DFT results

crystal; space group; method; result; observed
Al1 Br5 In1 Li1; C2/c, #15; r2SCAN+rVV10; volume per atom 30.5 Å³/atom; -
I6 In1 K2 Tl3; C2/m, #12; r2SCAN+rVV10; "average Bader charge of K 0.82 e; average Bader charge of Tl 0.59 e; average Bader charge of In 0.63 e; average Bader charge of I -0.68 e"; -
Sr2NdBiO6; P21/c; r2SCAN meta-GGA; "average Bader charge of Sr 1.62 e; average Bader charge of Nd 2.18 e; average Bader charge of Bi 2.58 e; average Bader charge of O -1.33 e"; -
H4 Na4 Pd1 Pt1; P4/mmm, #123; r2SCAN meta-GGA; "⟨V_Bader⟩(Na) 9.4 Å³; ⟨V_Bader⟩(Pd) 27.4 Å³; ⟨V_Bader⟩(Pt) 28.6 Å³; ⟨V_Bader⟩(H) 12.0 Å³"; -
Au4 Ba3 Pd4; I-43m, #217; r2SCAN meta-GGA; enthalpy of formation -0.61 eV/atom; -
trimagnesium diantimonide; C2/m, #12; r2SCAN+rVV10; "Sb 5s orbital occupancy per atom 1.8; centroid of the occupied Sb 5s PDOS (E_VBM = 0) -9.20 eV; Sb 5p orbital occupancy per atom 5.0; centroid of the occupied Sb 5p PDOS (E_VBM = 0) -2.26 eV"; -
Fr2 I6 Na1 Tb1; Fm-3m, #225; r2SCAN+rVV10; VB1–VB2 splitting 0.00 eV; -
Ac2 C1 Ge2 Sc2; I4/mmm, #139; r2SCAN meta-GGA; "interband contribution to ε_2 at 0.5 eV 20; interband contribution to ε_2 at 0.75 eV 18; interband contribution to ε_2 at 1 eV 15; interband contribution to ε_2 at 1.25 eV 22; interband contribution to ε_2 at 1.5 eV 27; interband contribution to ε_2 at 2 eV 13"; -
Li1 Lu1 Se2; R-3m, #166; r2SCAN meta-GGA; enthalpy of formation -1.91 eV/atom; -
Cl6 K1 Pa1 Tl1; P-31c, #163; r2SCAN+rVV10; "effective mass of conduction electrons within the a–b plane 29 m_0; electron mass parallel to the c-axis 27 m_0"; -
Ni1 O2 Pt1; R-3m, #166; r2SCAN+U; "Ni 3d orbital occupancy per atom 8.1; Ni 3d-band center vs. E_F (occupied states) -3.40 eV; Pt 5d orbital occupancy per atom 8.4; Pt 5d-band center vs. E_F (occupied states) -3.11 eV; O 2p orbital occupancy per atom 5.0; O 2p-band center vs. E_F (occupied states) -4.62 eV"; -
As1 Pt2 Sb1 Sc2; Pm, #6; r2SCAN meta-GGA; enthalpy of formation -1.26 eV/atom; -
Ca7 Ge3 N2; Cmmm, #65; r2SCAN meta-GGA; "reflection dip wavelength λ_dip 610 nm; reflectivity at the dip wavelength 35 %"; -
H9 N2 O4 P1; P2_1/c, #14; r2SCAN+rVV10 shifted to the HSE06 gap; "refractive index (589 nm, 38° from c) 1.52; n(589 nm) at 18° from the a axis 1.53; index of refraction for b-polarized light (589 nm) 1.54"; refractive index 1.52 (monoclinic, at 589 nm, 298 K)
Rh2 Ru1 Ta3; P4/mmm, #123; r2SCAN meta-GGA; volume per atom 15.7 Å³/atom; -
Ba2 Bi2 In2 Sb1; C2/m, #12; r2SCAN+rVV10; "ε_1 at 633 nm 2.3; imaginary part of the relative permittivity at 633 nm 12"; -
Cl1 N1 Ra2; R-3m, #166; HSE06 hybrid DFT; computed energy gap 1.67 eV; -
Ni1 Pd1 Y6; Pmc2_1, #26; r2SCAN meta-GGA; "⟨V_Bader⟩(Y) 24.6 Å³; ⟨V_Bader⟩(Ni) 34.2 Å³; ⟨V_Bader⟩(Pd) 38.1 Å³"; -
Cu4Ag2Au5; C2/m; r2SCAN meta-GGA; electronic density of states N(E_F) with SO coupling 0.27 per eV per atom; -
Mg8 Ru1 Sn2; Immm, #71; r2SCAN meta-GGA; "Ru 4d contribution to N(E_F) in states per eV per Ru atom 0.40; Sn 5s contribution to N(E_F) in states per eV per Sn atom 0.022; Sn 5p contribution to N(E_F) in states per eV per Sn atom 0.44"; -
NaAgCaF4; Imma; r2SCAN meta-GGA; "m_e* (DOS) 0.69 m_0; 300 K effective density of conduction-band states N_C 1.4e+19 cm⁻³; E_CB2 − E_CB1 3.24 eV; effective hole mass 12 m_0; m_h* (DOS) 9.4 m_0; effective valence band density of states (300 K) 7.2e+20 cm⁻³"; -
Pa3Pu2O9; I-4m2; r2SCAN meta-GGA; volume per atom 14.5 Å³/atom; -
Ba3 Cr2 S6; R-3c, #167; r2SCAN meta-GGA; "ratio of bulk modulus to shear modulus 1.77; longitudinal sound velocity 4.77 km/s; shear wave velocity 2.71 km/s; Debye-averaged speed of sound 3.01 km/s; Debye temperature T_D 312 K; κ_ph,min 0.68 W/m·K"; -
Mg2WIr5B2; P4/mbm; r2SCAN meta-GGA; average interband contribution to Im(ε) in the 800–2500 nm range 26; -
Ba3 Cu4 Ga2; C2/m, #12; r2SCAN meta-GGA; enthalpy of formation -0.20 eV/atom; -
La1 Ni1 Zn3; Cmcm, #63; r2SCAN meta-GGA; "plasma frequency 4.27 eV; r.m.s. Fermi speed 4.80 ×10⁵ m/s; ρ_0λ product 14.2 ×10⁻¹⁶ Ω m²; smallest principal plasma frequency 3.57 eV; maximum plasma frequency 4.58 eV; electrical resistivity times electron mean free path (ρ·λ) for transport along the best axis 12.2 ×10⁻¹⁶ Ω m²"; -
Ta2PdS5; C2/m; r2SCAN meta-GGA; "Pd 4d contribution to N(E_F) in states per eV per Pd atom 0.18; Ta 5d contribution to N(E_F) in states per eV per Ta atom 0.72; S 3p contribution to N(E_F) in states per eV per S atom 0.14"; -
O15 P5 Pb2 Rb1; Pc, #7; r2SCAN meta-GGA; "principal EFG component V_zz at the Rb site 3.18 ×10²¹ V/m²; rubidium electric field gradient (EFG) asymmetry parameter 0.53; Rb NQCC (absolute value) 10.3 MHz; highest zero-field quadrupole resonance frequency of the Rb nuclei 5.36 MHz"; -
Al1 Ru1 Sc1 Zr1; P4mm, #99; r2SCAN meta-GGA; "Sc 3d contribution to N(E_F) in states per eV per Sc atom 0.21; Zr 4d contribution to N(E_F) in states per eV per Zr atom 0.48; Ru 4d contribution to N(E_F) in states per eV per Ru atom 0.16; Al 3p contribution to N(E_F) in states per eV per Al atom 0.071"; -
cobalt sulfoantimonide; Pbca, #61; r2SCAN meta-GGA; "elastic tensor component C11 269 GPa; elastic tensor component C12 52.8 GPa; elastic tensor component C13 46.6 GPa; elastic tensor component C22 274 GPa; elastic tensor component C23 44.6 GPa; elastic tensor component C33 270 GPa"; -
Ca1 Ge1 Ni1 Si1; Cmcm, #63; r2SCAN meta-GGA; "ε_1 at 633 nm 0.35; imaginary part of the relative permittivity at 633 nm 10"; -
Ca3Zn3Te2O12; Ia-3d; r2SCAN shifted to the HSE06 gap; "direct absorption onset at α = 10 μm⁻¹ 4.98 eV; coefficient of direct absorption for 589 nm light 0.00 per μm; maximum theoretical PV efficiency for a 0.5-micrometer-thick absorber (direct absorption only) 0.0 %"; -